Task: estimate the r2SCAN molecular dynamics result for the recoil ejection of GeBr from the surface of bare buckled-dimer Ge(100)-p(2×2) + Br (6.3 nm⁻²) (7.012 eV of recoil energy imparted along the outward normal to the entire GeBr moiety, attached via 3 Ge–Ge bonds with its Ge lying 2.18 Å beneath the topmost atom, 1.28 nm² simulation cell, 0 K, single run).
Answer: highest force resisting detachment of GeBr from the surface 3.46 eV/Å, upward displacement of the GeBr at maximum restoring force 1.00 angstrom, polar angle of the GeBr flight direction upon escape from the surface 14 deg, lateral kinetic energy of GeBr as it clears the surface 0.03 eV, E_kin (rot. + vib.) of the outgoing GeBr as it escapes the surface 0.30 eV and lattice kinetic energy as the departing GeBr clears the slab 0.74 eV

Task: estimate the ωB97M-V//r2SCAN+rVV10 result for the reaction O-SnMe(NMe2)2* + H2O → O-SnMe(NMe2)(OH)* + HNMe2 (co-reactant's ligand exchange; following O-H* + SnMe(NMe2)3 → O-SnMe(NMe2)2* + HNMe2; the grafted Sn is bonded to one O and one OH of the surface) on hydroxylated β-Ga2O3(010), with 5.8 terminal OH and 5.8 bridging OH per nm² (1.37 nm² cell) (remark: r2SCAN+rVV10 missed its lab check on barriers; a higher saddle may lie on the way; the barrier may be largely the molecule's release from another site).
Answer: activation barrier relative to the adsorbed state 0.95 eV, apparent barrier referenced to separated reactants 0.16 eV and activation energy of the reverse reaction starting from the adsorbed products 0.70 eV

Task: estimate the RPBE on rescaled r2SCAN geometries result for a free-standing 1.67 nm thick (100) film of PtAl2 (space group Fm-3m) (11 atomic layers, both faces Al-terminated, 300 K, current along [001]) (remark: not checked against measurements).
Answer: ballistic conductance per unit width at E − EF = -0.2 eV 17.1 G₀/nm, ballistic conductance per unit width at E − EF = -0.1 eV 16.8 G₀/nm, ballistic conductance per unit width at E − EF = +0.1 eV 17.2 G₀/nm and ballistic conductance per unit width at E − EF = +0.2 eV 17.5 G₀/nm

Task: estimate the HSE result for N on As's site with added H near the interface of Al2O3 on As-terminated In0.5Ga0.5As(001) (3.8 Å into the In0.5Ga0.5As from interface 1, the upper As-terminated (001) face of In0.5Ga0.5As against Al2O3) (remark: one site in one model; not checked against measurements).
Answer: binding energy Eb referenced to an isolated H atom, positive for a bound state, with the defect charge unchanged at 0 2.53 eV, H binding energy Eb (free-atom reference, EF at the In0.5Ga0.5As VBM, positive = bound) 3.28 eV, binding energy with respect to free atomic hydrogen for a mid-gap Fermi level in In0.5Ga0.5As (positive means favourable) 3.02 eV and H binding energy Eb (free-atom reference, positive if bound, EF at the In0.5Ga0.5As CBM) 2.76 eV

Q: What does GGA-PBEsol give for the band of the Ru-C stretch of CH2 bonded to C and Ru (mixed with the skeletal bend at C bonded to three C and Ru; 2 modes per cell) at the reacting site after the step O-H* + Ru(EtCp)(dmpd) → O-Ru(dmpd)* + EtCpH (dmpd = 2,4-dimethylpentadienyl) on low-cristobalite SiO2(101) (single-silanol coverage: 4.9 nm⁻²) (A_cell = 1.6 nm²) (remark: such values missed their lab check in r2SCAN+rVV10; the product may have lower forms)?
A: The intensity-weighted ⟨ν̃_harm⟩ is 488 cm⁻¹.

Q: What does GGA-PBEsol give for an isolated silver adatom on the (111) surface of gold subjected to 3% tensile biaxial strain (remark: the same calculation in r2SCAN+rVV10 missed its lab check on metal adatoms)?
A: The energy change on adsorbing an isolated atom on the surface (negative if bound) is -2.538 eV.

Q: What does HSE give for the C_N-Li_Al complex in 2H-aluminum nitride (charge 0, spin 1/2, about Cs symmetry, nucleus: N with 1 C at 1.55 Å and 3 Al at 1.87 to 2.04 Å, 1.55 Å from the atom with the most spin) (remark: this charge is never the stable one)?
A: The ¹⁴N HFC principal value Aii (lowest in magnitude) is -3.77 MHz, the intermediate-magnitude principal value of the ¹⁴N hyperfine tensor is -4.45 MHz, the largest-magnitude principal value of the ¹⁴N hyperfine tensor is 10.8 MHz and the core polarisation term of the ¹⁴N isotropic HFCC is -4.21 MHz.

Task: estimate the r2SCAN on HSE06 geometries result for the Y_Hf-H_i complex in monoclinic hafnium oxide (charge -1, spin 1/2, about C1 symmetry, nucleus: Hf with 7 O at 2.04 to 2.26 Å, 5.64 Å from the atom with the most spin) (remark: this charge is never the stable one).
Answer: atomic spin population (Voronoi partitioning) 0.011 electrons

Task: estimate the r2SCAN ΔSCF result for an Al atom (bonded to 4 O at 1.73 to 1.81 Å; 3.4 Å into the amorphous Al2O3 from the electrode's outer plane) in a stack of TaN(001)–amorphous Al2O3–TaN(001) junction (remark: atoms' shifts narrowly missed their lab check; one small model of the interface; the stack has a lower, rebuilt form; the shift's zero is unsure by a few tenths of an eV; the frozen core made Al's shifts 12% off in test molecules).
Answer: Al 2p core-level shift with respect to the mean binding energy in a-Al2O3 3–5.5 Å from the metal -0.04 eV

Q: What does r2SCAN+rVV10//rev-vdW-DF2 give for NiI adsorbed on Al-terminated NiAl(100) (remark: the same calculation in rev-vdW-DF2 missed its lab check)?
A: The formation energy, ΔE_form, using solid Ni, HI gas and H2 gas as references is -2.53 eV.

Task: estimate the HSE result for V_O near the a-SiO2/β-Ga2O3(010) interface (site in the amorphous SiO2 film, 3.1 Å off interface 1, CN = 2 (Si)) (remark: one site in one model).
Answer: net spin magnetic moment in charge state 0 0.00 μ_B and closest Si–Si distance across the vacancy at charge 0 2.36 angstrom

Q: What does r²SCAN give for a Zn atom (bonded to 5 O; 3.45 Å from the defect) at an O vacancy (charge +2; the missing O was bonded to 1 In and 2 Ga; nearest metals Ga at 2.0 Å, In at 2.4 Å, Ga at 3.0 Å, Ga at 3.1 Å and Ga at 3.2 Å) in amorphous In-Ga-Zn-O (In:Ga:Zn = 1:2:1) (remark: not checked against measurements; a learned potential made the glass; without the cell's charged background, about 0.2 eV higher per unit of positive charge; with the core hole its sign may differ)?
A: The ΔEB(Zn 1s, initial state) with respect to the pristine-film Zn average is -0.53 eV and the Zn 1s BE shift (initial state only, same atom, defective minus pristine) is -0.23 eV.

Task: estimate the HSE result for a Si vacancy with added H near the interface of SiO2 on Si0.75Ge0.25(001) strained to Si (0.9 Å into the Si0.75Ge0.25 from interface 1) (remark: one site in one model; the defect moves or rebonds away from this site; includes a wider rearrangement of the stack; the passivant doesn't stay bonded at the defect; not checked against measurements).
Answer: passivation energy referenced to molecular H2 (negative = exothermic, EF at mid-gap of Si0.75Ge0.25) -0.71 eV

Q: What does optB88-vdW//rev-vdW-DF2 give for the elementary step HCOOH* → COOH* + H* on CH2CHCH2-covered Rh(211) with 2.8 preadsorbed CH2CHCH2 per nm² (lateral cell area: 1.07 nm²) (remark: the same calculation in rev-vdW-DF2 missed its lab check on clean surfaces' barriers; the layer rearranges into a higher form than its reference, and a lower one may exist)?
A: The Ea from the adsorbed reactant is 0.35 eV, the reverse barrier height, Eb,rev, from products at infinite separation on the surface is 0.92 eV and the change in transition-state energy from the clean surface, with both energies relative to the gas is 0.49 eV.

Task: estimate the HSE06 on r2SCAN+rVV10 geometries result for wurtzite ZnS alloyed with Ca at 16.7% of the cation sites (σ = 0, Zn40Ca8S48 SQS (one configuration), homogeneous P reversal, wurtzite → h-BN-like → inverted wurtzite) (remark: not checked against measurements).
Answer: transition-state energy for polarization switching, relative to the initial polar state 235.6 meV per formula unit

Q: What does GGA-PBEsol give for a supported Ag_5 cluster on Mo(110) with a half-monolayer (2×1) adlayer of O in 3-fold hollows (no reaction with the surface) (remark: the same calculation in r2SCAN+rVV10 missed its lab check; a larger cell may hold a lower, longer shape; the flat form isn't level)?
A: The energy of the heaped or upright form relative to the flat-lying form is -0.12 eV.

Task: estimate the ωB97M-V/SMD//B3LYP-D4 result for aqueous-phase Si–N bond breaking by HF in silicon nitride modeled by the Si(OH)3-NH2 cluster (explicit solvation by 2 further H2O, 1 mol dm⁻³ etchant, by an associative mechanism) (remark: this method missed its lab check; ωB97M-V's Si-N barriers are far below those from measured etch rates).
Answer: effective activation Gibbs energy at 25 °C (maximum rise above the lowest preceding minimum, reactants included) 21.9 kJ mol⁻¹ and log10 of the reaction rate per bond in 1/s from the Eyring equation at 25 °C with 1 M etchant 9.0

Q: What does rev-vdW-DF2 give for the conversion of surface-bound CH3OH to surface-bound CH3O and one H adatom on Ru(0001) with acac preadsorbed at an areal density of 2.5 nm⁻² (1.59 nm² cell, acac: acetylacetonate)?
A: The d(O–H) at the transition state for the bond being cleaved is 1.40 angstrom, the magnitude of the TS imaginary frequency with the slab atoms held fixed is 1100 cm⁻¹, the net charge on the adsorbate at the saddle point (Bader partitioning) is -0.36 e and the zero-point energy correction to the forward activation energy is -0.25 eV.

Q: What does r²SCAN give for a Ga atom (bonded to 5 O at 1.88 to 2.02 Å) in Ga-Zn-O in the amorphous phase (Ga:Zn at. ratio 1:2) (sample 6, generated by quenching, no defect introduced) (remark: such values missed their lab check; a learned potential made the glass)?
A: The quadrupole interaction constant C_Q of the ⁷¹Ga nucleus is 22.0 MHz and the asymmetry parameter η of the electric field gradient tensor is 0.24.

Task: estimate the r2SCAN+rVV10 result for the point defect Co_Al in ordered Ga0.5Al0.5Sb (space group P-4m2, no. 115) (ordered alloy).
Answer: Bader charge on Co for defect charge state q = 0 0.22 e and Bader charge on Co for defect charge state q = -1 0.26 e

Task: estimate the PBE0-D3(BJ) on r2SCAN+rVV10 geometries result for the reaction As-As + H2 → As-H + H-As of one molecule with one As-As bond in non-crystalline As2Se3 (at the bond with the lowest-energy activated complex found) (remark: barely checked against measurements; a learned potential made the glass; probably about 0.2 eV too low, to judge by coupled cluster on molecules).
Answer: activation energy Ea from the lowest-energy pre-reaction state at the bond 1.72 eV

Q: What does r2SCAN on r2SCAN+rVV10 geometries give for a surface N atom (bonded to N and 2 Si; 0.1 Å below the adsorbate-free surface's top heavy atom; one of 2 alike) beside intact adsorbed O3 on bare (10-10) face of beta-Si3N4 (0.76 nm⁻² coverage) (remark: a bond of the surface opens)?
A: The Bader charge on N in the ground state is -1.50 e and the highest minus lowest initial-state N 1s core-level shift (CLS) among like atoms is 0.09 eV.

Task: estimate the HSE result for the point defect Pd_i in baddeleyite (zirconia) (in the lowest-lying minimum on its diffusion path) (remark: not checked against measurements).
Answer: lowest principal value of the elastic dipole tensor for q = +2, EF = E_VBM (positive = expansive) 7.2 eV, elastic dipole tensor, middle principal component, q = +2, EF at VBM, positive if the defect expands the lattice 15.3 eV and largest principal value of the elastic dipole tensor in charge state +2 with the Fermi level at the VBM (positive for lattice expansion) 17.3 eV

Task: estimate the RPBE on r2SCAN geometries result for migration of the palladium interstitial in tantalum carbide (space group Fm-3m, no. 225) (remark: not checked against measurements).
Answer: 3D migration barrier 2.27 eV, highest saddle-point energy along the Pd diffusion path relative to bulk Pd 10.56 eV, E_int − E_min, with E_int for the true interstitial and E_min for the lowest-energy form, on a host site 0.38 eV and Em for the direct interstitial mechanism, solute never residing on a host site 1.88 eV

Task: estimate the optB88-vdW//rev-vdW-DF2 result for SiH2Cl on NiSi2(111) with Si termination and an Ni precoverage of 15.6 per nm² (lateral cell area: 1.15 nm²) (remark: the same calculation in rev-vdW-DF2 missed its lab check on clean surfaces).
Answer: E_f [SiH4(g)/HCl(g)/H2(g) reference] -2.34 eV and change in adsorption energy relative to the clean surface (positive = weaker binding) -0.76 eV

Q: What does HSE06 ΔSCF give for an N atom (bonded to 1 Al at 1.89 Å and 3 Ga at 1.93 to 1.98 Å; 3.9 Å from the defect's centre; 1.4 Å into the Al0.25Ga0.75N from the interface at the metal face (0001) of Al0.25Ga0.75N) at interstitial H (charge -1; 2.6 Å into the Al0.25Ga0.75N from the interface at the metal face (0001) of Al0.25Ga0.75N) in a stack of Si3N4 on the polar faces of Al0.25Ga0.75N (remark: atoms' shifts narrowly missed their lab check; one small model of the interface)?
A: The N 1s core-level shift relative to the same atom in the defect-free structure is -0.34 eV.

Task: estimate the PBEsol ΔSCF on HSE06 geometries result for an O atom (bonded to 3 Al at 1.79 to 1.90 Å; 3.4 Å from the defect's centre; 3.8 Å into the amorphous Al2O3 from the other interface) at an O vacancy (charge +2; 4.4 Å into the amorphous Al2O3 from the interface) in a stack of amorphous Al2O3/amorphous SiO2 heterostructure (remark: atoms' shifts narrowly missed their lab check; one small model of the interface; includes a wider rearrangement of the stack).
Answer: O 1s core-level shift relative to the same atom in the defect-free structure 1.04 eV, initial-state O 1s binding energy shift relative to the same atom in the defect-free structure 0.97 eV and O 1s ΔBE, final-state part (with defect minus without, same atom) 0.07 eV

Q: What does TASK on r2SCAN geometries give for InP (F-43m) with Pb on 3.12% of the In sites (6.1×10²⁰ cm⁻³) (periodic array of neutral dopants, at the undoped r2SCAN+rVV10 lattice, no spin-orbit coupling) (remark: not checked against measurements; the conduction band edge is ill-defined)?
A: The energy shift of the lowest minority-spin split CBM level relative to the undoped host is -0.576 eV, the spectral weight of the lowest minority-spin CBM-derived level is 27 %, the dopant-induced shift ΔE of the second-lowest sublevel of the minority-spin conduction-band edge is 0.109 eV and the spectral weight of the next-to-lowest minority-spin level formed by the splitting of the bottom of the conduction band is 69 %.

Q: What does r²SCAN give for a Zn atom (bonded to 5 O; to 4 O without the defect; 3.46 Å from the defect) at interstitial H (charge +1; as a hydroxyl; nearest metals Zn at 2.3 Å, Zn at 2.5 Å, Zn at 2.5 Å, Zn at 2.6 Å and Ga at 2.8 Å) in amorphous In-Ga-Zn oxide (In:Ga:Zn = 2:1:3) (remark: such values missed their lab check; a learned potential made the glass; the sign means little, as η is near 1)?
A: The nuclear quadrupole coupling constant C_Q of ⁶⁷Zn is -11.1 MHz and the asymmetry parameter η of the electric field gradient tensor is 0.91.

Task: estimate the r²SCAN result for boron arsenide (space group F-43m, no. 216) (shear plane (001), shear direction [100], remaining stresses zero).
Answer: interatomic distance of the most elongated B-As neighbor pair at 0% applied shear strain 2.072 angstrom, interatomic distance of the most elongated B-As neighbor pair at 1.4% applied shear strain 2.079 angstrom, interatomic distance of the most elongated B-As neighbor pair at 3.5% applied shear strain 2.090 angstrom, interatomic distance of the most elongated B-As neighbor pair at 7% applied shear strain 2.109 angstrom, interatomic distance of the most elongated B-As neighbor pair at 10.5% applied shear strain 2.130 angstrom and interatomic distance of the most elongated B-As neighbor pair at 14% applied shear strain 2.153 angstrom

Q: What does rev-vdW-DF2 give for Ni/Si-terminated NiSi(010) with one Ni atom 5.0 Å below the surface replaced by Ag (axes chosen so that b < a < c) (remark: this method missed its lab check on pure metals)?
A: The substitution energy of Ag for Ni relative to solid Ag and ferromagnetic bulk Ni is 2.31 eV.

Task: estimate the r2SCAN+rVV10 result for a C atom (in C3CoNO4; bonded to O, and to O and Ir of the surface) of reacted Co(CO)3(NO) (split into C2CoNO3 (on Ir) and CO (on Ir and O)) on Ir(111), with a quarter layer of O in fcc hollows (2×2) (coverage 0.98 per nm²) (remark: other products may be lower).
Answer: d_C-O 1.25 angstrom, interatomic distance of the C-O bond (adsorbate to substrate) 1.28 angstrom, interatomic distance of the C-Ir bond (adsorbate to substrate) 2.05 angstrom and height h above the top non-H atom of the adsorbate-free slab 0.7 angstrom